Computed values

| Formula | Symmetry | System | experiment | Method | Result |
|---|---|---|---|---|---|
| α-SrGe(PO₄)₂ | - | 300 K | - | r2SCAN | lattice thermal conductivity (κl) along [100] 2.3 W m-1 K-1; b-axis lattice thermal conductivity 4.8 W m-1 K-1; lattice thermal conductivity along [001] 2.8 W m-1 K-1 |
| calcium nitride (Ca₃N₂) | R-3c | - | Ca3N2 (α, anti-bixbyite, Ia-3): band gap = 1.55 eV | r2SCAN | calculated smallest direct gap 1.39 eV |
| PZT 80/20 (Pb₅Zr₄TiO₁₅) | Cm | - | - | r2SCAN | ion-clamped dielectric constant 5.54; lattice contribution to the permittivity ε_latt 43.1; refractive index n 2.35; birefringence magnitude 0.086; below-gap reflectance 0.163; electronic polarizability volume 51.7 Å³ per formula unit |
| GdRuO₄ | P-1 | 300 K | - | r2SCAN | median velocity of phonons carrying heat along the worst-conducting direction 1.6 km/s; median phonon lifetime (heat-carrying modes, minimum-κ direction) 9.2 ps |